Simulation summary

Compound, Case, Method, Remark, Initial-state In 1s binding-energy shift (relative to its element's mean in the defect-free film) [eV], Initial-state In 1s binding-energy shift (relative to the same atom without the defect) [eV]
a-InZnO (In:Zn = 2:1), "In atom (bonded to 5 O and 1 H; to 6 O without the defect; 2.13 Å from the defect) at an O vacancy holding one H (charge +1; as H on metal; the missing O was bonded to 3 In and 1 Zn; nearest metals In at 1.9 Å, In at 2.3 Å, In at 2.3 Å, Zn at 2.7 Å and In at 3.3 Å)", r²SCAN, "not checked against measurements; a learned potential made the glass; without the cell's charged background, about 0.2 eV higher per unit of positive charge; with the core hole its sign may differ", 0.10, 0.28
amorphous In-Ga oxide (In:Ga = 1:5), "In atom (bonded to 5 O; to 4 O without the defect; 3.26 Å from the defect) at an O vacancy (charge +2; the missing O was bonded to 1 In and 2 Ga; nearest metals In at 1.9 Å, Ga at 2.0 Å, Ga at 2.6 Å, Ga at 2.7 Å and In at 3.3 Å)", r²SCAN, "not checked against measurements; a learned potential made the glass; includes a lasting rearrangement of the glass; without the cell's charged background, about 0.2 eV higher per unit of positive charge; with the core hole its sign may differ", 0.34, 0.28
a-InZnO (In:Zn = 5:1), "In atom (with a share of the trapped electrons; neighbours O at 2.07, 2.15, 2.26, 2.33 and 2.37 Å; nearest metal In at 2.89 Å; 4.11 Å from the defect) at interstitial H (charge -1; as a hydroxyl; nearest metals In at 2.5 Å, In at 2.5 Å, In at 2.6 Å, In at 2.9 Å and In at 2.9 Å)", r²SCAN, "not checked against measurements; a learned potential made the glass; the structure isn't a minimum in HSE06; it may ionize in a larger cell; metals trap two of the electrons, and in HSE06 such forms are almost never as stable as charge +1; includes a lasting rearrangement of the glass; without the cell's charged background, about 0.2 eV higher per unit of positive charge; with the core hole its sign may differ", 0.39, 0.23
amorphous In-Ga-Zn oxide (In:Ga:Zn = 3:2:1), "In atom (with a share of the trapped electrons; neighbours O at 2.17, 2.24, 2.26, 2.27 and 2.31 Å; nearest metal In at 3.09 Å; 1.74 Å from the defect) at an O vacancy (charge 0; the missing O was bonded to 2 In and 1 Ga; nearest metals In at 1.7 Å, In at 1.9 Å, Ga at 2.6 Å, Ga at 3.1 Å and Ga at 3.4 Å)", r²SCAN, not checked against measurements; a learned potential made the glass; with the core hole its sign may differ, 0.07, 0.34
a-InGaO (In:Ga = 2:1), "In atom (bonded to 6 O; 3.30 Å from the defect) at interstitial H (charge +1; as a hydroxyl; nearest metals In at 2.5 Å, In at 2.6 Å, In at 2.7 Å, In at 2.7 Å and Ga at 3.2 Å)", r²SCAN, "not checked against measurements; a learned potential made the glass; without the cell's charged background, about 0.2 eV higher per unit of positive charge; with the core hole its sign may differ", 0.47, 0.09
non-crystalline In–Ga–Zn oxide with [In]:[Ga]:[Zn] = 2:3:1, "In atom (bonded to 7 O; to 6 O without the defect; 3.79 Å from the defect) at interstitial H (charge -1; as H on metal; nearest metals In at 1.9 Å, In at 1.9 Å, In at 2.8 Å, Ga at 3.0 Å and Ga at 3.1 Å)", r²SCAN, "not checked against measurements; a learned potential made the glass; usually not the lowest form at this charge; includes a lasting rearrangement of the glass; without the cell's charged background, about 0.2 eV higher per unit of positive charge; with the core hole its sign may differ", 0.00, -0.03
non-crystalline In–Ga–Zn oxide with [In]:[Ga]:[Zn] = 5:1:6, "In atom (bonded to 5 O; 2.97 Å from the defect) at an O vacancy holding one H (charge -1; as H on metal; the missing O was bonded to 3 In and 1 Ga; nearest metals In at 2.2 Å, In at 2.6 Å, Ga at 2.7 Å, In at 2.8 Å and In at 3.3 Å)", r²SCAN, "not checked against measurements; a learned potential made the glass; it may ionize in a larger cell; metals trap two of the electrons, and in HSE06 such forms are almost never as stable as charge +1; without the cell's charged background, about 0.2 eV higher per unit of positive charge; with the core hole its sign may differ", -0.26, -0.37
a-InZnO (In:Zn = 1:2), "In atom (bonded to 6 O; 3.94 Å from the defect) at interstitial H (charge -1; as a hydroxyl; nearest metals Zn at 2.4 Å, Zn at 2.4 Å, In at 2.6 Å, In at 2.7 Å and Zn at 2.7 Å)", r²SCAN, "not checked against measurements; a learned potential made the glass; it may ionize in a larger cell; metals trap two of the electrons, and in HSE06 such forms are almost never as stable as charge +1; includes a lasting rearrangement of the glass; without the cell's charged background, about 0.2 eV higher per unit of positive charge; with the core hole its sign may differ", 0.23, -0.21
non-crystalline In–Ga–Zn oxide with [In]:[Ga]:[Zn] = 3:1:1, "In atom (bonded to 5 O; 3.71 Å from the defect) at an O vacancy with one H 2.9 Å away (charge -1; as H on metal; the missing O was bonded to 2 In, 1 Ga and 1 Zn; the metals nearest to the vacant site are In at 1.4 Å, Ga at 1.7 Å, In at 2.5 Å, Zn at 2.5 Å and In at 3.6 Å)", r²SCAN, "not checked against measurements; a learned potential made the glass; metals trap two of the electrons, and in HSE06 such forms are almost never as stable as charge +1; without the cell's charged background, about 0.2 eV higher per unit of positive charge; with the core hole its sign may differ", 0.24, 0.05